| crystal | space group | system | method | remark | result |
|---|---|---|---|---|---|
| Al5Se8 | F-43m | (001) surface, 10.4 Å film | PBEsol+D3 | doubtful: it includes the strain energy of another functional's geometry | surface energy γ 0.34 J m-2 |
| W3NbS2Se6 | Imm2 | neutral Se vacancy defect (site 1 of 3), 24-atom cell | GFN1-xTB (tight binding) | - | density of states within about 0.4 eV of the Fermi energy 0.219 states/eV per atom |
| In3Se2S2 | C2/m | (001)-oriented surface, 6.6 Å film | MS-B86bl | doubtful | work function 4.55 eV |
| Ag2CaSe2 | P-3m1 | (11-20)-oriented surface, 8.6 Å film | r2SCAN+D4 | doubtful: it includes the strain energy of another functional's geometry | surface energy γ 0.69 J m-2 |
| SnBa2SiS6 | C2 | - | mTASK | - | average electron effective mass 0.94 m₀ |
| CuP2O4H4 | P21/c | - | r2SCAN+D3(BJ) | - | highest spin moment of any atom 0.729 μ_B |
| Ta2V4FeIr | Pm | - | r2SCAN+rVV10 | - | V/N 14.1 A^3/atom |
| Mn4Cr3 | I4/mmm | (001)-oriented surface, 9.7 Å film | DFT-HSE06 | - | work function 4.24 eV |
| GaScN2 | R-3m | - | DFT-HSE06 | - | V/N 10.4 A^3/atom |
| Ag7Sn | Fm-3m | neutral Ag vacancy (next to 10 Ag and 2 Sn), 32-atom cell | DFT-PBEsol | - | density of states within about 0.4 eV of the Fermi energy 0.294 states/eV per atom |
| PbCdO3 | R-3 | (0001)-oriented surface, 10.0 Å film | LAK | - | calculated bandgap energy 1.11 eV |
| PtNiCu3 | Imm2 | - | DFT (LDA) | doubtful: it includes the strain energy of another functional's geometry | formation energy from the elements -0.02 eV/atom |
| ThSi2-type YSi2 | I41/amd | Ta substituting for Y, 25% Ta | SCAN+rVV10 | - | density of states within about 0.4 eV of the Fermi energy 0.344 states/eV per atom |
| AlIn2Sb3 | Pmmn | (100)-oriented surface, 5.0 Å film | DFT (LDA) | doubtful | density of states within about 0.2 eV of the Fermi energy 0.305 states/eV per atom |
| MgHgS2 | Pmc21 | - | SevenNet-0 (machine-learned potential) | - | formation energy from the elements -0.75 eV/atom |
| NiCo3Si8 | P4/mmm | - | HISS | - | density of states within about 0.4 eV of the Fermi energy 0.198 states/eV per atom |
| MoVTa | P4/nmm | (100)-oriented surface, 4.7 Å film | DFT-PBEsol | - | work function 3.77 eV |
| Li4OBr2 | I4/mmm | (100) surface, 9.7 Å film | DFT-HSE06 | - | calculated Eg (direct) 5.159 eV |
| CoKCl3 | P63/mmc | (10-10)-oriented surface, 11.8 Å film | PBEsol+DMFT | - | largest persistent d-electron local moment in the paramagnet 2.884 μ_B; largest instantaneous d-shell moment m_inst 2.905 μ_B |
| WYO4 | Cmmm | (010)-oriented surface, 13.8 Å film | DFT-PBEsol | - | surface energy γ 0.61 J m-2 |
| Ga2In2As3Sb | Pmm2 | neutral Ga vacancy defect (next to 4 As), 32-atom cell, from the pure elements | DFT-HSE06 | doubtful: it includes the strain energy of another functional's geometry | defect formation enthalpy ΔHf 4.05 eV |
| Cu6Co3Ti2Zr | Fmmm | - | DFT-r2SCAN | - | average bond length from Ti to its 12 closest atoms 2.598 Å |
| 24R-silicon carbide | R3m | Cu replacing Si (site 5 of 8), 3.12% Cu | BEEF-vdW | doubtful: the moment doesn't fit the electron count, so bands are partly filled on this k-mesh | net spin magnetic moment per cell 1.625 μ_B; highest spin moment of any atom 0.344 μ_B |
| BaCaIr2N2 | P-4m2 | neutral Ca-on-Ir antisite, 24-atom cell, from the pure elements | DFT-HSE06 | doubtful: it includes the strain energy of another functional's geometry | defect formation enthalpy ΔHf 1.21 eV |
| Mg2SeTe | I-42d | (110)-oriented surface, 8.8 Å film | HISS | - | EA 3.02 eV |
| Ir2Nb2Ca | I4/mmm | - | TM | - | density of states within about 0.4 eV of the Fermi energy 0.524 states/eV per atom |
| SnCoIrSc | F-43m | - | DFT-r2SCAN | - | net spin moment 0.27 μB/atom |
| Ni6BSi2 | P31m | neutral B on the Ni site (12-fold site), 27-atom cell | DFT (LDA) | - | density of states within about 0.4 eV of the Fermi energy 0.321 states/eV per atom |
| Nb5Ge | Cmmm | (010)-oriented surface, 6.8 Å film | SevenNet-l3i5 (machine-learned potential) | - | surface energy γ 2.17 J m-2 |
| AgYSe2 | P2/m | - | DFT-r2SCAN | - | ΘD (elastic) 200.3 K |
| VMoO5 | P4/n | Lu substituting for Mo, 1 in 4 | DFT-r2SCAN | - | near-EF spin polarization 39.72 %; net spin magnetic moment per cell 0.891 μ_B; highest spin moment of any atom 0.183 μ_B |
| La3Pd2Si2N3 | I4/mmm | (100) surface, 3.9 Å film | DFT-HSE06 | - | calculated bandgap energy 0.00 eV |